Simulation summary

At the PBE level, MoHfC<sub>2</sub> (space group P-3m1) shows a formation energy of -0.1 eV per atom.